| Crystal | Space group | System | Theory | Remark | Result |
|---|---|---|---|---|---|
| reaction MoO2(acac)2(g) + 9 H2(g) → Mo(s) + 5 C2H4(g) + 6 H2O(g) | - | acac: acetylacetonate | ωB97M(2) with measured sublimation enthalpies | the same calculation in ωB97M-V missed its lab check | ΔH(298 K) of reaction 0.85 eV |
| isolated system of one neutral technetium atom and one neutral lanthanum atom | - | lowest-energy electronic solution found, vs. two non-interacting atoms | scalar-relativistic ωB97M-V | not checked against measurements | interatomic potential energy U(r) at r = 0.35 Å 8977.1 eV; interatomic potential energy U(r) at r = 0.4 Å 6193.7 eV; interatomic potential energy U(r) at r = 0.45 Å 4461.1 eV; interatomic potential energy U(r) at r = 0.5 Å 3296.7 eV; interatomic potential energy U(r) at r = 0.6 Å 1860.2 eV; interatomic potential energy U(r) at r = 0.7 Å 1070.5 eV |
| homolytic cleavage of the Ca–F bond in gaseous CaF | - | - | CCSD(T)//ωB97X-D3(BJ) | not checked against measurements | dissociation energy at 0 K 5.44 eV |
| rutile-structured TiO2 with 1 lead substituted for titanium and 1 missing oxygen atom per 12 formula units | - | stress-free Pm cell, most stable ordering found, in the frame of the ideal rutile cell with a ≤ b | r2SCAN+rVV10 | not checked against measurements; the rutile cell is partly reconstructed; the rutile cell can't hold a distortion that may lower it; undoped rutile TiO2 comes out much too soft; includes local shifts around the defects | mean polar displacement Δ_Ti along a 0.006 Å; mean polar off-centring of titanium along the b axis 0.006 Å; avg. Ti polar shift ∥ c 0.043 Å |
| molecule of O2 occupying an interstice in an amorphous oxide of In and Zn in the atomic ratio 1:2 | - | at a site beside a void where it rests at charge 0 as a triplet O2 molecule, with O bonded to Zn at 2.17 Å, Zn at 2.43 Å, and O bonded to no metal, Fermi level at the conduction band minimum, against O2 gas | HISS | a learned potential made the glass; not checked against measurements, and a related check on crystals missed; without dispersion; one site in one model | formation energy at charge 0 1.23 eV; formation energy at charge -1 -0.27 eV; formation energy at charge -2 -0.81 eV |
| clean Cu(111) single-crystal surface | - | ordered monolayer of the thiol C8H18S (R-SH → RS* + ½ H2, R = octyl), packing density 3.64 molecules/nm², 1 per supercell | rev-vdW-DF2 | this kind of calculation missed its lab check; without the metal adatoms that real thiolates bind; such changes were mostly too negative | change in work function after coating (Δφ) -1.03 eV |
| gaseous SbH⁻ | - | doublet, anion of: antimony monohydride | ωB97X-D3(BJ) | - | ZPVE 0.115 eV; harmonic frequency ωe 1861 cm-1 |
| perovskite phase of BaTiO3 | - | (110)-oriented film under 0% biaxial strain, space group R3m, pseudocubic axes with a ≤ b, single domain, 0 K, constant strain | r2SCAN+rVV10 with PBEsol's Born charges and ε∞ | this method missed its lab check; the cell is polar, so this may be a frozen ferroelectric's response | out-of-plane dielectric constant between fields of ±1 MV/cm 38.0; field-induced polarization perpendicular to the film at 1 MV/cm, for the stiffer field polarity 3.02 μC/cm2; electrostatic energy density stored at 1 MV/cm in the dielectrically stiffer direction along the film normal 1.47 J/cm³ |
| Y vacancy on Al/Y-terminated C15 Al2Y(110) | - | bulk-terminated, minimum-surface-energy termination | DFT (PBEsol) | the same calculation in r2SCAN missed its lab check on pure metals' adatoms; this ideal face wouldn't be stable in equilibrium | migration energy along [-110] 0.77 eV; effective diffusion barrier along [-110], formation energy plus migration barrier, stoichiometric crystal at 300 °C 1.29 eV |
| amorphous InGaZnO4 cooled from the melt at 3 K/ps | - | In atom (bonded to 6 O; 2.52 Å from the defect) at an O vacancy holding one H (charge -1; as H on metal; the missing O was bonded to 2 Ga and 1 Zn; nearest metals Ga at 1.6 Å, Zn at 1.7 Å, Ga at 2.1 Å, Ga at 3.1 Å and Zn at 3.5 Å) | HSE06 on r2SCAN geometries | such values missed their lab check, which had only other elements; a learned potential made the glass; it may ionize in a larger cell; metals trap two of the electrons, and in HSE06 such forms are almost never as stable as charge +1 | C_Q(¹¹⁵In) 269 MHz |
| wurtzite GaN with 8.33% In on the cation sublattice | - | unstressed single-domain crystal, disorder represented by a single Ga44In4N48 quasirandom cell | r2SCAN+rVV10 | not checked against measurements | elastic constant C11 348 GPa; elastic constant C12 135 GPa; elastic constant C13 99 GPa; elastic constant C33 382 GPa; elastic constant C44 91 GPa |
| a free-standing (010) film of 6 cation layers cut from polar orthorhombic (Pca21) HfO2 | - | polar axis c, with 2 × (O replaced by NH) on each face per 26 Å² cell | r2SCAN+rVV10 | not checked against measurements | eff. coordination no., cation layer 1 from the surface, avg. of both faces 4.9; eff. coordination no., cation layer 2 from the surface, avg. of both faces 6.4; eff. coordination no., cation layer 3 from the surface, avg. of both faces 6.8 |
| clean (110) facet of W | - | AlCl3 adsorbed on a full inhibitor layer of aniline (bound by aniline → C6H6N* + ½ H2; 2.0 per nm²), supercell area of 1.48 nm² | transition-state theory on r2SCAN+rVV10 | not checked against measurements; with estimated vibrations | Arrhenius activation energy for molecular desorption (250 °C) 2.68 eV; lg(A/s⁻¹) for desorption of the undissociated molecule, T = 250 °C 16.7; log10 of the rate constant for non-dissociative desorption in s⁻¹ at 150 °C -15.2; log10 of the rate constant for non-dissociative desorption in s⁻¹ at 250 °C -9.1; log10 of the rate constant for non-dissociative desorption in s⁻¹ at 350 °C -5.0 |
| α-Al2O3 | R-3c | interstitial Ni, charge +2, 2 unpaired electrons, no free-carrier scattering, 1e20 defects/cm³ | PBEsol (partly with r2SCAN force constants) + T-matrix and Boltzmann transport | the same calculation in r2SCAN missed its lab check on dopants that give free carriers; the defect's scattering is probably a little low; leaves out scattering by the defect's spin or reorientation | defect contribution to the mean phonon scattering rate at 2 THz 1.3 ns⁻¹; defect contribution to the mean phonon scattering rate at 3 THz 7.2 ns⁻¹; defect contribution to the mean phonon scattering rate at 4 THz 27 ns⁻¹; defect contribution to the mean phonon scattering rate at 6 THz 230 ns⁻¹; defect contribution to the mean phonon scattering rate at 8 THz 180 ns⁻¹; defect contribution to the mean phonon scattering rate at 12 THz 190 ns⁻¹ |
| ZrO2:Mg (Pca2₁, 3.12% cation-site substitution, 1.56% of O sites vacant for charge balance) | - | epitaxially strained to the (111) plane of the polar phase at 0% biaxial strain, in its own lowest-energy orientation, single Zr31MgO63 SQS | DFT (PBEsol) | not checked against measurements | theoretical Eg (counting any defect levels) 3.59 eV |
| single Co adatom on a single pseudomorphic layer of Au on Ru(0001) | - | - | transition-state theory on PBEsol with r2SCAN+rVV10's prefactor | not checked against measurements; the added element's arrangement is assumed; only a scale, as the barrier is under 3 kT | k_hop per path along the easiest direction (T = 250 °C) 2.5e+11 s⁻¹; k_hop per path along the easiest direction (T = 400 °C) 4.2e+11 s⁻¹ |